[ωB97X] Ba2CaPbTe4 (P2/m): calculated lowest direct bandgap = 6.718 eV